Calculated properties

* Sr5In3 (Fmmm), La substituting for Sr (8-fold site), 1 in 20: DFT-r2SCAN density of states within about 0.4 eV of the Fermi level 0.985 states/eV per atom
* Al2PSb (Cm), As substituting for Sb (site 1 of 3), 11.1% As: DFT-HSE06 lattice constant a 13.56 Å, lattice constant b 4.091 Å, lattice constant c 11.57 Å, mean distance from the doped site to its 4 nearest neighbours 2.467 Å, change in volume per atom -1.375 %
* NiGeO3 (R-3), (11-20) surface, 9.9 Å film: DFT-HSE06 theoretical band gap 3.6 eV
* MgRuCoGe (F-43m), neutral Ge-on-Ru antisite, 32-atom cell, from the pure elements: DFT-HSE06 (remark: doubtful: it includes the strain energy of another functional's geometry) formation energy 2.0 eV
* MgHg2Zn2Se5 (I-4m2), (100) face, film 8.3 angstroms in thickness: PBEsol+D3(BJ) electron affinity 4.4 eV
* CrCuAl (P4/nmm), (001) face, film 8.4 angstroms in thickness: DFT-HSE06 density of states within about 0.2 eV of the Fermi level 0.343 states/eV per atom
* SrCaRhGa, (11-20) film, about 11 Å thick (on the ordered crystal's own axes), with In for the outermost Ga: DFT-PBEsol work function 3.2 eV
* NbNi2Te2Se (P2_1/m), freestanding sheet, 1 ML: SCAN+rVV10 work function 4.8 eV
* NbW4CN4 (P3m1), O substituting for N (site 2 of 4), 1 in 16: DFT-PBEsol density of states within about 0.4 eV of the Fermi level 0.321 states/eV per atom
* CoAg3Cu2 (P3m1), (11-20) face, film 6.8 angstroms in thickness: PET-OMat-S (machine-learned potential) surface energy 1.0 J/m²
* Y2NCl3 (Pbcn), Br substituting for Cl (3-fold site), 1 in 12: DFT-HSE06 substitution energy 0.6 eV
* ZnInGaSe3Te (P1), neutral Zn interstitial, 35-atom cell: DFT-r2SCAN largest shift of a host atom 0.278 Å
* Sr2MgIr4Sb3 (P-4m2): r2SCAN+SOC density of states within about 0.4 eV of the Fermi level 0.484 states/eV per atom
* In5As4Sb (Imm2), (100) surface, 6.6 Å film: HISS+SOC theoretical band gap 1.1 eV
* Lu3Sc3In2O (Fmm2): MACE-MPA-0 (machine-learned potential) transverse speed of sound in a polycrystal 2.356 km/s, elastic Debye temperature 277.3 K
* BaRh2B2 (I4/mmm), neutral H interstitial, 25-atom cell: DFT-PBEsol density of states within about 0.4 eV of the Fermi level 0.298 states/eV per atom
* Mg6ZnHg3S2Te8 (Cm): PET-MAD-S 1.6+D3(BJ) (machine-learned potential) formation energy -0.8 eV per atom
* Cu2AlBSe4 (I-4), (100) face, film 10.8 angstroms in thickness: HISS+SOC electron affinity 5.1 eV
* Ca2InGaN2 (P4mm), neutral Ga vacancy, 24-atom cell, from the pure elements: DFT-PBEsol (remark: doubtful) formation energy 2.7 eV
* K2NaCuF6 elpasolite: LDA+U (remark: not the ground state) volume 13 Å³ per atom
* La2AuZn4Al3 (P-4m2), neutral aluminum vacancy (5-fold site), calculated in a cell of 30 atoms: DFT-r2SCAN mean outward shift of the defect site's first shell of neighbours -0.112 Å, largest shift of a host atom 0.434 Å
* Mo2GaC MAX phase (P6_3/mmc), chlorine on the carbon site, 1 of 8 replaced: DFT-PBEsol substitution energy 3.1 eV
* La3Pt2Si4 (C2/m), (001) surface, 8.3 Å film: DFT-HSE06 theoretical band gap 0.0 eV
* Cu2Al (Cmcm), (001) surface, 10.6 Å film: WC work function 4.7 eV